Formula & Space group & Theory & Highest zone-centre vibration of the computed cell [cm⁻¹] \\
\hline
ScZrIr2 & C2/m & PET-MAD-S 1.6 (machine-learned potential) & 253.9 \\